r2SCAN+rVV10 gives CaPu3Br8 (space group No. 166) a shortest Ca–Br bond length of 2.90 Å and a shortest Pu–Br bond length of 2.98 Å.